DFT results

elemental silicon, Geᵢ center, charge +1, spin 1/2, about C3v symmetry, nucleus: Si with 4 Si at 2.38 to 2.40 Å and 1 Ge at 2.71 Å, 2.71 Å from the atom with the most spin by HSE06 hybrid DFT (remark: this charge is never the stable one; probably depends on the cell's size; the isotropic part lacks core polarization) -> ²⁹Si HFC Axx (principal value of smallest magnitude) -124 MHz, ²⁹Si principal hyperfine coupling constant (intermediate in magnitude) -128 MHz, largest-magnitude principal component of A(²⁹Si) -128 MHz